First-principles data

r2SCAN+rVV10 gives Ge2Se6Si (space group C2/c, No. 15) a ratio of bulk modulus to shear modulus of 1.56, a speed of sound (longitudinal) of 3.09 km s⁻¹, a transverse elastic wave velocity vt of 1.82 km s⁻¹, a vm of 2.01 km s⁻¹, a Debye temperature (ΘD) of 201 K and a minimal lattice thermal conductivity (k_min) of 0.42 W m⁻¹ K⁻¹. DFT-r2SCAN predicts that Ba3N6Si2Sr2 (space group C2/c, No. 15) has a ratio of bulk modulus to shear modulus of 2.37, a speed of sound (longitudinal) of 4.99 km s⁻¹, a transverse elastic wave velocity vt of 2.59 km s⁻¹, a vm of 2.90 km s⁻¹, a Debye temperature (ΘD) of 329 K and a minimal lattice thermal conductivity (k_min) of 0.82 W m⁻¹ K⁻¹. r2SCAN+U gives perovskite RbMnF3 (space group Pm-3m) a ratio of bulk modulus to shear modulus of 2.05, a speed of sound (longitudinal) of 5.16 km s⁻¹, a transverse elastic wave velocity vt of 2.80 km s⁻¹, a vm of 3.13 km s⁻¹, a Debye temperature (ΘD) of 375 K and a minimal lattice thermal conductivity (k_min) of 0.97 W m⁻¹ K⁻¹. Measurements on it find a longitudinal speed of sound of 5.115 km/s (cubic perovskite, 300 K, isotropic Hill average of measured single-crystal elastic constants, ultrasonic pulse), a transverse speed of sound of 2.811 km/s (cubic perovskite, 295 K, Hill average of single-crystal elastic constants, ultrasonic pulse) and a Debye temperature of 376.6 K (perovskite (cubic), 295 K, from elastic constants, from room-temperature elastic constants, Hill average). DFT-r2SCAN gives aluminum chromium sulfide (Al2CrS4) (space group Imma, No. 74) a ratio of bulk modulus to shear modulus of 2.12, a speed of sound (longitudinal) of 6.95 km s⁻¹, a transverse elastic wave velocity vt of 3.74 km s⁻¹, a vm of 4.18 km s⁻¹, a Debye temperature (ΘD) of 473 K and a minimal lattice thermal conductivity (k_min) of 1.2 W m⁻¹ K⁻¹. DFT-r2SCAN gives tetragonal antiperovskite AsCr3N (remark: metallic, and in good metals electrons carry most of the heat) a ratio of bulk modulus to shear modulus of 1.58, a speed of sound (longitudinal) of 6.43 km s⁻¹, a transverse elastic wave velocity vt of 3.77 km s⁻¹, a vm of 4.18 km s⁻¹, a Debye temperature (ΘD) of 545 K and a minimal lattice thermal conductivity (k_min) of 1.5 W m⁻¹ K⁻¹. r2SCAN+rVV10 predicts that Ag2GeMnTe4 (space group I-42m, No. 121) has a ratio of bulk modulus to shear modulus of 3.52, a speed of sound (longitudinal) of 3.32 km s⁻¹, a transverse elastic wave velocity vt of 1.51 km s⁻¹, a vm of 1.70 km s⁻¹, a Debye temperature (ΘD) of 162 K and a minimal lattice thermal conductivity (k_min) of 0.36 W m⁻¹ K⁻¹. DFT-r2SCAN gives the Sc-Pd-Ga-Al compound Sc4PdGaAl2 (space group R-3m, No. 166) (remark: metallic, and in good metals electrons carry most of the heat) a ratio of bulk modulus to shear modulus of 2.45, a speed of sound (longitudinal) of 5.54 km s⁻¹, a transverse elastic wave velocity vt of 2.85 km s⁻¹, a vm of 3.19 km s⁻¹, a Debye temperature (ΘD) of 357 K and a minimal lattice thermal conductivity (k_min) of 0.88 W m⁻¹ K⁻¹. DFT-r2SCAN predicts that lanthanum nickel gallium silicide (La2NiGaSi2) (space group Imm2, No. 44) (remark: metallic, and in good metals electrons carry most of the heat) has a ratio of bulk modulus to shear modulus of 1.78, a speed of sound (longitudinal) of 5.13 km s⁻¹, a transverse elastic wave velocity vt of 2.91 km s⁻¹, a vm of 3.23 km s⁻¹, a Debye temperature (ΘD) of 346 K and a minimal lattice thermal conductivity (k_min) of 0.79 W m⁻¹ K⁻¹.